Simulation summary

PZT 50/50 (Pm, no. 6), F_O center (next to 2 Zr), 1 out of 18
functional: SevenNet-0 (machine-learned potential)
substitution energy: -0.8 eV

Y3Sc4InN8 (Pm), neutral Y-on-Sc antisite (site 3 of 4), 32-atom cell
functional: PBE
mean outward shift of the defect site's first shell of neighbours: 0.064 Å
largest shift of a host atom: 0.089 Å

4H-SiC (P63mc), N substituting for C (site 1 of 2), 1 in 16
functional: PBEsol
lattice constant a: 3.078 Å
lattice constant c: 10.04 Å
mean distance from the doped site to its 4 nearest neighbours: 1.915 Å
change in volume per atom: -0.567 %

cesium platinum sulfide Cs₂Pt₃S₄ (Fmmm, no. 69)
functional: r2SCAN
remark: doubtful
electron effective mass: 1.08 m_e